According to r²SCAN, BiNbSe2 [R-3m, #166] has a quadrupole coupling size (Nb) of 57.6 MHz, a highest NQR line (Nb) of 9.61 MHz, a field gradient Vzz (Se) of 8.10 ×10²¹ V/m² and a field gradient's asymmetry (Se) of 0.00.

At the r²SCAN level, NaCuCrS3 [P21/m, #11] shows a quadrupole coupling size (Cu) of 21.8 MHz, a highest NQR line (Cu) of 11.6 MHz, a field gradient Vzz (Cr) of 1.62 ×10²¹ V/m², a field gradient's asymmetry (Cr) of 0.27, a quadrupole coupling size (Cr) of 5.86 MHz and a highest NQR line (Cr) of 2.97 MHz.

At the r²SCAN level, CaIr2Ga2 [I4/mmm, #139] shows a quadrupole coupling size (Ga) of 8.31 MHz and a highest NQR line (Ga) of 4.15 MHz.

According to r2SCAN+U, Mg14CrVO16 [Pmmm, #47] has a quadrupole coupling size (V) of 3.28 MHz and a highest NQR line (V) of 0.665 MHz.

According to r²SCAN, TiNiC [P-62m, #189] has a quadrupole coupling size (Ni) of 11.4 MHz and a highest NQR line (Ni) of 5.98 MHz.

According to r²SCAN, La2MgPd2 [P4/mbm, #127] has a quadrupole coupling size (Mg) of 2.67 MHz, a highest NQR line (Mg) of 0.801 MHz, a field gradient Vzz (Pd) of 8.23 ×10²¹ V/m², a field gradient's asymmetry (Pd) of 0.72, a quadrupole coupling size (Pd) of 131 MHz and a highest NQR line (Pd) of 36.4 MHz.

At the r²SCAN level, BaZr(AsO4)2 [P-3, #147] shows a quadrupole coupling size (Zr) of 22.5 MHz, a highest NQR line (Zr) of 6.75 MHz, a field gradient Vzz (As) of -7.60 ×10²¹ V/m², a field gradient's asymmetry (As) of 0.00, a quadrupole coupling size (As) of 57.2 MHz and a highest NQR line (As) of 28.6 MHz.

According to r2SCAN+rVV10, Rb2MgGaSb2 [Ibam, #72] has a quadrupole coupling size (Mg) of 0.969 MHz, a highest NQR line (Mg) of 0.257 MHz, a field gradient Vzz (Sb) of 15.0 ×10²¹ V/m², a field gradient's asymmetry (Sb) of 0.92, a quadrupole coupling size (Sb) of 197 MHz and a highest NQR line (Sb) of 52.8 MHz.

According to r2SCAN+rVV10, C11H14ClN3O [P21] has a quadrupole coupling size (Cl) of 6.62 MHz and a highest NQR line (Cl) of 3.43 MHz.

According to r²SCAN, Ca3IrGa3Ge2 [P-62m] has a quadrupole coupling size (Ga) of 30.7 MHz, a highest NQR line (Ga) of 15.7 MHz, a field gradient Vzz (Ge) of -16.9 ×10²¹ V/m², a field gradient's asymmetry (Ge) of 0.00, a quadrupole coupling size (Ge) of 80.2 MHz and a highest NQR line (Ge) of 13.4 MHz.

According to r²SCAN, BaV2SiO8 [C2/m] has a quadrupole coupling size (V) of 0.810 MHz, a highest NQR line (V) of 0.174 MHz, a field gradient Vzz (Si) of -0.24 ×10²¹ V/m² and a field gradient's asymmetry (Si) of 0.31.

According to r²SCAN, VCrC [P3m1] has a quadrupole coupling size (Cr) of 8.78 MHz, a highest NQR line (Cr) of 4.39 MHz and a field gradient Vzz (C) of 0.04 ×10²¹ V/m².

According to r²SCAN, SrPd2SbAs [P4/nmm, #129] has a quadrupole coupling size (Sb) of 68.2 MHz, a highest NQR line (Sb) of 20.5 MHz, a field gradient Vzz (As) of -10.8 ×10²¹ V/m², a field gradient's asymmetry (As) of 0.00, a quadrupole coupling size (As) of 81.2 MHz and a highest NQR line (As) of 40.6 MHz.

At the r²SCAN level, Li6MoN4 [P42/nmc, #137] shows a quadrupole coupling size (N) of 0.646 MHz and a highest NQR line (N) of 0.632 MHz.

According to r²SCAN, Ba2Pd6InBi [C2/m, #12] has a quadrupole coupling size (In) of 479 MHz, a highest NQR line (In) of 79.8 MHz, a field gradient Vzz (Bi) of 12.3 ×10²¹ V/m², a field gradient's asymmetry (Bi) of 0.37, a quadrupole coupling size (Bi) of 126 MHz and a highest NQR line (Bi) of 20.7 MHz.

According to r²SCAN, NiInPaS3 [Cmcm, #63] has a quadrupole coupling size (In) of 30.5 MHz and a highest NQR line (In) of 5.01 MHz.

At the r²SCAN level, Sr2Ir3InGa4 [P-4m2, #115] shows a quadrupole coupling size (In) of 34.7 MHz and a highest NQR line (In) of 5.79 MHz.

According to r²SCAN, La2MnPt4Ga3 [P-4m2] has a quadrupole coupling size (Mn) of 9.72 MHz and a highest NQR line (Mn) of 2.92 MHz.

According to r2SCAN+rVV10, Cs2ReO2S2 [C2/c, #15] has a quadrupole coupling size (Re) of 810 MHz, a highest NQR line (Re) of 235 MHz, a field gradient Vzz (O) of -3.21 ×10²¹ V/m², a field gradient's asymmetry (O) of 0.08, a quadrupole coupling size (O) of 1.99 MHz and a highest NQR line (O) of 0.595 MHz.

According to r²SCAN, Ti3GeN2 [P63/mmc, #194] has a quadrupole coupling size (N) of 0.057 MHz and a highest NQR line (N) of 0.042 MHz.

According to r²SCAN, CsNaBe2F6 [C2/c, #15] has a quadrupole coupling size (Na) of 2.91 MHz, a highest NQR line (Na) of 1.61 MHz, a field gradient Vzz (Be) of -0.46 ×10²¹ V/m², a field gradient's asymmetry (Be) of 0.32, a quadrupole coupling size (Be) of 0.590 MHz and a highest NQR line (Be) of 0.300 MHz.

According to r²SCAN, LaZnInS3 [Pnma] has a quadrupole coupling size (Zn) of 12.8 MHz, a highest NQR line (Zn) of 3.51 MHz, a field gradient Vzz (In) of -2.57 ×10²¹ V/m², a field gradient's asymmetry (In) of 0.10, a quadrupole coupling size (In) of 48.0 MHz and a highest NQR line (In) of 7.99 MHz.

At the r²SCAN level, BaAg2Ge2 [I4/mmm, #139] shows a quadrupole coupling size (Ge) of 19.7 MHz and a highest NQR line (Ge) of 3.29 MHz.

According to r²SCAN, Ca2HfO4 [Pbca, #61] has a quadrupole coupling size (Hf) of 1107 MHz and a highest NQR line (Hf) of 233 MHz.